DFT results

Ca3GaAs3 [Pnma] was studied in HSE06, where its calculated direct gap Eg^dir equals 1.03 eV.